Relaxed structures from a DFT study of Si at the coincidence interface of Ir(111) with TiN(001)

They can include metastable forms and reference structures, such as a clean host or a free molecule. Learned potentials proposed many of the starting structures, and made any amorphous part.

A slab (Ir96N44SiTi44), relaxed in r2SCAN with the first 38 atoms held:
185
Lattice="-2.7187 9.4178 0 -10.8748 0 0 0 0 32.82" pbc="T T F"
N -5.937 3.401 12.62
N -4.242 0.839 12.66
N -7.629 5.966 12.664
N -11.836 6.86 12.755
N -9.361 8.602 12.848
N -13.565 9.404 12.761
Ti -6.284 1.342 12.916
N -8.371 1.734 12.872
Ti -3.92 2.897 12.92
Ti -7.946 3.894 12.921
N -10.057 4.355 12.94
N -3.48 5.051 12.913
Ti -5.589 5.459 12.915
N -5.197 7.61 12.901
Ti -2.211 0.412 13.002
Ti -10.405 1.964 12.961
N -1.811 2.458 12.957
Ti -12.258 4.905 12.988
Ti -9.641 6.406 12.987
Ti -3.129 7.415 12.988
Ti -7.311 8.134 12.992
Ti -11.398 8.884 12.959
Ir -7.953 2.192 15.015
Ir -2.466 2.212 15.036
Ir -3.888 4.589 14.987
Ir -5.247 6.966 15.037
Ir -9.377 4.56 15.053
Ir -9.305 9.245 15.056
Ir -5.199 2.216 15.267
Ir -6.604 4.586 15.267
Ir -10.712 6.916 15.329
Ir -7.972 6.931 15.275
Ir -6.56 9.273 15.293
Ir -3.856 9.263 15.343
Ir -10.679 2.202 15.418
Ir -12.03 4.558 15.425
Ir -2.5 6.92 15.391
Ir -12.048 9.262 15.391
N -2.087 0.415 6.53
N -6.296 1.271 6.501
N -10.503 2.131 6.548
N -3.811 2.981 6.517
N -8.035 3.839 6.512
N -5.548 5.546 6.508
N -9.761 6.403 6.522
N -3.08 7.259 6.536
N -7.281 8.116 6.505
N -11.49 8.977 6.527
Ti -5.921 3.411 6.642
N -12.224 4.69 6.552
Ti -7.662 5.971 6.65
Ti -4.182 0.846 6.651
Ti -8.407 1.703 6.686
Ti -1.714 2.558 6.71
Ti -10.138 4.264 6.706
Ti -3.44 5.115 6.698
Ti -11.859 6.831 6.687
Ti -5.176 7.681 6.682
Ti -9.388 8.55 6.671
Ti -13.588 9.407 6.688
N -4.193 0.84 8.61
Ti -6.3 1.263 8.638
N -5.923 3.409 8.591
Ti -8.03 3.842 8.649
Ti -5.545 5.555 8.646
N -7.653 5.977 8.61
N -11.856 6.835 8.648
Ti -7.28 8.116 8.639
N -9.383 8.544 8.644
Ti -2.094 0.406 8.669
N -8.4 1.697 8.658
Ti -10.503 2.128 8.705
N -1.719 2.551 8.703
Ti -3.815 2.979 8.654
N -10.13 4.268 8.692
Ti -12.227 4.69 8.707
N -3.447 5.122 8.681
Ti -9.753 6.413 8.662
Ti -3.084 7.263 8.682
N -5.182 7.692 8.662
Ti -11.485 8.975 8.673
N -13.586 9.402 8.65
Ti -4.19 0.825 10.709
Ti -8.388 1.712 10.731
Ti -5.922 3.411 10.676
Ti -7.658 5.993 10.71
Ti -11.842 6.85 10.745
Ti -9.366 8.563 10.72
Ti -2.725 9.398 10.749
N -2.1 0.4 10.814
N -6.306 1.268 10.756
N -10.501 2.133 10.847
Ti -1.73 2.543 10.841
N -3.815 2.977 10.778
N -8.037 3.838 10.771
Ti -10.124 4.278 10.811
Ti -3.45 5.105 10.776
N -5.542 5.547 10.769
N -9.746 6.417 10.799
N -3.092 7.261 10.819
Ti -5.193 7.665 10.75
N -7.281 8.115 10.781
N -11.47 8.981 10.799
N -12.222 4.689 10.858
Ir -6.644 1.392 17.387
Ir -8.012 3.75 17.401
Ir -5.252 3.782 17.434
Ir -6.611 6.121 17.449
Ir -3.895 1.444 17.458
Ir -1.192 1.41 17.538
Ir -2.561 3.761 17.488
Ir -9.365 6.105 17.484
Ir -3.922 6.132 17.471
Ir -10.704 8.486 17.534
Ir -7.991 8.467 17.469
Ir -5.258 8.494 17.499
Ir -9.336 1.425 17.553
Ir -10.689 3.768 17.575
Ir -12.053 6.108 17.589
Ir -2.539 8.46 17.585
Ir -6.624 2.98 19.65
Ir -10.7 0.635 19.728
Ir -7.967 0.635 19.715
Ir -5.266 0.633 19.656
Ir -2.561 0.634 19.708
Ir -9.324 2.988 19.74
Ir -3.921 2.985 19.693
Ir -1.196 2.983 19.715
Ir -7.977 5.331 19.668
Ir -5.275 5.33 19.68
Ir -2.564 5.329 19.714
Ir -12.046 7.695 19.747
Ir -9.33 7.691 19.698
Ir -6.628 7.694 19.675
Ir -3.925 7.683 19.723
Ir -10.681 5.336 19.752
Ir -10.704 2.205 21.942
Ir -7.974 2.201 21.934
Ir -5.271 2.203 21.922
Ir -2.551 2.199 21.924
Ir -6.622 4.547 21.927
Ir -12.066 4.556 21.943
Ir -3.913 4.554 21.927
Ir -7.982 6.902 21.932
Ir -5.269 6.91 21.913
Ir -2.554 6.907 21.93
Ir -12.058 9.259 21.935
Ir -9.335 9.261 21.927
Ir -6.632 9.264 21.922
Ir -3.907 9.265 21.932
Ir -9.334 4.555 21.954
Ir -10.694 6.91 21.951
Ir -9.341 1.407 24.118
Ir -6.629 1.415 24.14
Ir -3.911 1.414 24.125
Ir -1.186 1.423 24.135
Ir -5.278 3.768 24.143
Ir -2.546 3.773 24.14
Ir -12.069 6.127 24.12
Ir -6.622 6.121 24.109
Ir -3.914 6.118 24.14
Ir -7.985 8.465 24.138
Ir -5.273 8.473 24.131
Ir -2.55 8.476 24.135
Ir -10.692 3.775 24.163
Ir -7.991 3.772 24.166
Ir -9.339 6.107 24.169
Ir -10.698 8.471 24.151
Ir -10.709 0.629 26.299
Ir -7.987 0.631 26.309
Ir -5.263 0.621 26.308
Ir -2.549 0.626 26.3
Ir -6.594 2.959 26.321
Ir -3.91 2.981 26.306
Ir -1.224 2.965 26.312
Ir -5.271 5.332 26.304
Ir -2.547 5.345 26.304
Ir -12.07 7.69 26.303
Ir -9.339 7.728 26.319
Ir -6.623 7.681 26.302
Ir -3.913 7.695 26.302
Ir -9.348 2.95 26.403
Ir -7.957 5.348 26.406
Ir -10.734 5.354 26.401
Si -9.348 4.552 28.135

A slab (Ir95N44SiTi44), relaxed in r2SCAN with the first 38 atoms held:
184
Lattice="-2.7187 9.4178 0 -10.8748 0 0 0 0 32.82" pbc="T T F"
N -5.937 3.401 12.62
N -4.242 0.839 12.66
N -7.629 5.966 12.664
N -11.836 6.86 12.755
N -9.361 8.602 12.848
N -13.565 9.404 12.761
Ti -6.284 1.342 12.916
N -8.371 1.734 12.872
Ti -3.92 2.897 12.92
Ti -7.946 3.894 12.921
N -10.057 4.355 12.94
N -3.48 5.051 12.913
Ti -5.589 5.459 12.915
N -5.197 7.61 12.901
Ti -2.211 0.412 13.002
Ti -10.405 1.964 12.961
N -1.811 2.458 12.957
Ti -12.258 4.905 12.988
Ti -9.641 6.406 12.987
Ti -3.129 7.415 12.988
Ti -7.311 8.134 12.992
Ti -11.398 8.884 12.959
Ir -7.953 2.192 15.015
Ir -2.466 2.212 15.036
Ir -3.888 4.589 14.987
Ir -5.247 6.966 15.037
Ir -9.377 4.56 15.053
Ir -9.305 9.245 15.056
Ir -5.199 2.216 15.267
Ir -6.604 4.586 15.267
Ir -10.712 6.916 15.329
Ir -7.972 6.931 15.275
Ir -6.56 9.273 15.293
Ir -3.856 9.263 15.343
Ir -10.679 2.202 15.418
Ir -12.03 4.558 15.425
Ir -2.5 6.92 15.391
Ir -12.048 9.262 15.391
N -2.086 0.416 6.53
N -6.296 1.272 6.501
N -10.502 2.132 6.549
N -3.81 2.982 6.517
N -8.034 3.84 6.512
N -5.547 5.547 6.508
N -9.76 6.404 6.523
N -3.079 7.26 6.536
N -7.28 8.118 6.506
N -11.489 8.979 6.527
Ti -5.92 3.412 6.642
N -12.223 4.691 6.552
Ti -7.661 5.972 6.65
Ti -4.181 0.847 6.651
Ti -8.406 1.704 6.686
Ti -1.713 2.559 6.711
Ti -10.136 4.265 6.706
Ti -3.439 5.116 6.698
Ti -11.858 6.832 6.688
Ti -5.175 7.682 6.682
Ti -9.387 8.551 6.671
Ti -13.587 9.409 6.689
N -4.193 0.841 8.609
Ti -6.299 1.264 8.638
N -5.922 3.41 8.591
Ti -8.029 3.843 8.649
Ti -5.544 5.556 8.646
N -7.652 5.979 8.61
N -11.856 6.836 8.649
Ti -7.28 8.117 8.639
N -9.382 8.545 8.644
Ti -2.093 0.407 8.669
N -8.4 1.698 8.658
Ti -10.502 2.128 8.705
N -1.719 2.552 8.704
Ti -3.814 2.98 8.655
N -10.13 4.269 8.692
Ti -12.226 4.692 8.708
N -3.447 5.123 8.681
Ti -9.752 6.414 8.662
Ti -3.083 7.265 8.682
N -5.181 7.693 8.662
Ti -11.484 8.976 8.673
N -13.585 9.403 8.65
Ti -4.189 0.825 10.708
Ti -8.388 1.713 10.732
Ti -5.921 3.412 10.676
Ti -7.657 5.994 10.71
Ti -11.842 6.85 10.745
Ti -9.366 8.564 10.72
Ti -2.725 9.4 10.75
N -2.099 0.401 10.814
N -6.306 1.269 10.756
N -10.5 2.134 10.847
Ti -1.73 2.544 10.84
N -3.814 2.978 10.778
N -8.036 3.839 10.771
Ti -10.124 4.278 10.81
Ti -3.449 5.107 10.775
N -5.541 5.548 10.768
N -9.745 6.418 10.8
N -3.091 7.262 10.819
Ti -5.192 7.666 10.75
N -7.281 8.116 10.781
N -11.469 8.982 10.799
N -12.222 4.69 10.859
Ir -6.644 1.393 17.385
Ir -8.012 3.75 17.401
Ir -5.25 3.781 17.434
Ir -6.608 6.122 17.447
Ir -3.894 1.444 17.457
Ir -1.193 1.412 17.537
Ir -2.561 3.761 17.488
Ir -9.364 6.104 17.481
Ir -3.919 6.129 17.48
Ir -10.703 8.486 17.532
Ir -7.99 8.467 17.47
Ir -5.258 8.493 17.496
Ir -9.335 1.424 17.554
Ir -10.689 3.769 17.575
Ir -12.053 6.111 17.593
Ir -2.538 8.46 17.579
Ir -6.623 2.978 19.649
Ir -10.7 0.632 19.726
Ir -7.966 0.636 19.713
Ir -5.267 0.634 19.656
Ir -2.561 0.631 19.709
Ir -9.324 2.985 19.742
Ir -3.919 2.985 19.691
Ir -1.195 2.979 19.715
Ir -10.679 5.337 19.749
Ir -7.976 5.332 19.663
Ir -5.275 5.332 19.685
Ir -2.561 5.331 19.723
Ir -12.048 7.697 19.747
Ir -9.329 7.692 19.698
Ir -6.625 7.697 19.674
Ir -3.925 7.686 19.716
Ir -10.702 2.204 21.942
Ir -7.973 2.2 21.935
Ir -5.271 2.205 21.921
Ir -2.549 2.201 21.924
Ir -12.075 4.562 21.923
Ir -9.332 4.555 21.943
Ir -6.61 4.554 21.905
Ir -3.911 4.551 21.931
Ir -7.98 6.899 21.93
Ir -5.271 6.911 21.925
Ir -2.546 6.905 21.944
Ir -12.057 9.256 21.924
Ir -9.336 9.261 21.927
Ir -6.631 9.265 21.923
Ir -3.904 9.259 21.927
Ir -10.692 6.905 21.951
Ir -9.341 1.426 24.148
Ir -6.627 1.416 24.141
Ir -3.912 1.416 24.131
Ir -1.186 1.417 24.138
Ir -10.69 3.761 24.149
Ir -5.274 3.772 24.136
Ir -2.545 3.772 24.132
Ir -12.061 6.122 24.148
Ir -6.624 6.112 24.121
Ir -3.911 6.114 24.147
Ir -10.702 8.48 24.141
Ir -7.983 8.475 24.137
Ir -5.268 8.477 24.13
Ir -2.544 8.481 24.127
Ir -7.99 3.758 24.162
Ir -9.337 6.112 24.156
Si -9.34 2.982 26.24
Ir -10.717 0.624 26.31
Ir -7.974 0.648 26.318
Ir -5.271 0.626 26.314
Ir -2.548 0.613 26.308
Ir -6.596 2.966 26.322
Ir -3.906 2.978 26.312
Ir -1.217 2.978 26.31
Ir -10.695 5.328 26.317
Ir -5.28 5.344 26.307
Ir -2.537 5.331 26.308
Ir -7.988 5.356 26.321
Ir -12.063 7.7 26.307
Ir -9.347 7.696 26.323
Ir -6.628 7.666 26.305
Ir -3.906 7.716 26.306

A slab (Ir96N44SiTi44), relaxed in r2SCAN with the first 38 atoms held:
185
Lattice="-2.7187 9.4178 0 -10.8748 0 0 0 0 32.82" pbc="T T F"
N -5.937 3.401 12.62
N -4.242 0.839 12.66
N -7.629 5.966 12.664
N -11.836 6.86 12.755
N -9.361 8.602 12.848
N -13.565 9.404 12.761
Ti -6.284 1.342 12.916
N -8.371 1.734 12.872
Ti -3.92 2.897 12.92
Ti -7.946 3.894 12.921
N -10.057 4.355 12.94
N -3.48 5.051 12.913
Ti -5.589 5.459 12.915
N -5.197 7.61 12.901
Ti -2.211 0.412 13.002
Ti -10.405 1.964 12.961
N -1.811 2.458 12.957
Ti -12.258 4.905 12.988
Ti -9.641 6.406 12.987
Ti -3.129 7.415 12.988
Ti -7.311 8.134 12.992
Ti -11.398 8.884 12.959
Ir -7.953 2.192 15.015
Ir -2.466 2.212 15.036
Ir -3.888 4.589 14.987
Ir -5.247 6.966 15.037
Ir -9.377 4.56 15.053
Ir -9.305 9.245 15.056
Ir -5.199 2.216 15.267
Ir -6.604 4.586 15.267
Ir -10.712 6.916 15.329
Ir -7.972 6.931 15.275
Ir -6.56 9.273 15.293
Ir -3.856 9.263 15.343
Ir -10.679 2.202 15.418
Ir -12.03 4.558 15.425
Ir -2.5 6.92 15.391
Ir -12.048 9.262 15.391
Si -2.079 0.417 4.884
N -6.29 1.275 6.498
N -3.829 3.002 6.544
N -8.038 3.843 6.518
N -12.22 4.686 6.547
N -5.549 5.555 6.504
N -9.758 6.401 6.532
N -7.306 8.097 6.537
N -11.493 8.975 6.522
Ti -4.279 0.886 6.585
N -10.481 2.151 6.578
Ti -1.702 2.642 6.639
Ti -5.916 3.443 6.649
N -3.064 7.238 6.56
Ti -5.176 7.595 6.618
Ti -13.497 9.376 6.62
N -2.088 0.416 6.655
Ti -8.391 1.738 6.688
Ti -10.12 4.273 6.711
Ti -3.44 5.117 6.707
Ti -7.676 5.968 6.656
Ti -11.867 6.802 6.695
Ti -9.405 8.516 6.674
Ti -2.092 0.415 8.601
N -4.2 0.843 8.594
Ti -6.318 1.261 8.644
N -5.924 3.408 8.596
N -7.654 5.979 8.615
N -5.182 7.689 8.644
Ti -7.269 8.135 8.629
N -9.38 8.541 8.647
N -13.581 9.401 8.633
N -8.404 1.702 8.661
Ti -10.512 2.108 8.694
N -1.718 2.552 8.684
Ti -3.806 2.956 8.656
Ti -8.033 3.838 8.662
N -10.129 4.268 8.697
Ti -12.222 4.686 8.721
N -3.447 5.122 8.685
Ti -5.552 5.551 8.66
Ti -9.749 6.419 8.675
N -11.856 6.835 8.653
Ti -3.091 7.288 8.686
Ti -11.47 8.979 8.679
Ti -4.2 0.818 10.721
Ti -8.383 1.719 10.731
Ti -5.915 3.417 10.675
Ti -7.656 5.994 10.713
Ti -11.85 6.84 10.743
Ti -9.374 8.558 10.719
N -2.1 0.399 10.795
N -6.299 1.265 10.755
N -10.504 2.134 10.846
N -3.814 2.976 10.779
N -8.037 3.839 10.776
Ti -10.124 4.279 10.814
Ti -3.45 5.109 10.773
N -5.542 5.554 10.772
N -9.746 6.416 10.805
N -3.092 7.261 10.822
Ti -5.189 7.659 10.767
N -7.279 8.116 10.781
N -11.477 8.983 10.797
Ti -2.714 9.395 10.764
Ti -1.729 2.553 10.859
N -12.223 4.683 10.861
Ir -6.645 1.39 17.388
Ir -8.015 3.748 17.4
Ir -5.255 3.78 17.437
Ir -3.898 1.443 17.459
Ir -1.195 1.41 17.538
Ir -2.564 3.76 17.489
Ir -9.366 6.103 17.483
Ir -6.614 6.119 17.452
Ir -3.927 6.129 17.463
Ir -10.704 8.484 17.534
Ir -7.993 8.465 17.469
Ir -5.261 8.493 17.497
Ir -9.338 1.422 17.554
Ir -10.692 3.767 17.575
Ir -12.055 6.107 17.589
Ir -2.541 8.459 17.58
Ir -10.701 0.629 19.728
Ir -7.971 0.632 19.714
Ir -5.269 0.632 19.657
Ir -2.563 0.631 19.709
Ir -9.326 2.984 19.737
Ir -6.626 2.979 19.653
Ir -3.923 2.984 19.694
Ir -1.199 2.981 19.717
Ir -10.687 5.336 19.75
Ir -7.978 5.33 19.666
Ir -5.275 5.333 19.681
Ir -2.569 5.331 19.715
Ir -12.051 7.689 19.743
Ir -9.333 7.691 19.702
Ir -6.628 7.693 19.676
Ir -3.927 7.685 19.716
Ir -10.705 2.204 21.94
Ir -7.977 2.2 21.933
Ir -5.272 2.201 21.923
Ir -2.554 2.198 21.925
Ir -6.624 4.548 21.927
Ir -12.067 4.555 21.942
Ir -9.336 4.553 21.94
Ir -3.915 4.552 21.926
Ir -10.698 6.908 21.948
Ir -7.983 6.9 21.931
Ir -5.275 6.905 21.921
Ir -2.548 6.903 21.937
Ir -12.061 9.267 21.941
Ir -9.337 9.26 21.927
Ir -6.632 9.263 21.922
Ir -3.909 9.258 21.93
Ir -9.343 1.413 24.144
Ir -6.625 1.41 24.139
Ir -3.914 1.41 24.134
Ir -1.194 1.412 24.134
Ir -10.705 3.767 24.143
Ir -7.982 3.764 24.147
Ir -5.271 3.763 24.143
Ir -2.556 3.765 24.14
Ir -12.067 6.121 24.147
Ir -9.341 6.119 24.149
Ir -6.628 6.116 24.136
Ir -3.915 6.119 24.139
Ir -10.701 8.477 24.145
Ir -7.987 8.473 24.136
Ir -5.274 8.473 24.133
Ir -2.552 8.476 24.135
Ir -10.71 0.627 26.307
Ir -7.987 0.626 26.315
Ir -5.27 0.619 26.312
Ir -2.553 0.626 26.306
Ir -9.348 2.98 26.315
Ir -6.629 2.975 26.318
Ir -3.913 2.976 26.31
Ir -1.194 2.98 26.308
Ir -10.708 5.335 26.312
Ir -7.987 5.333 26.317
Ir -5.271 5.33 26.311
Ir -2.552 5.337 26.311
Ir -12.069 7.69 26.309
Ir -9.345 7.69 26.316
Ir -6.63 7.683 26.309
Ir -3.914 7.692 26.306
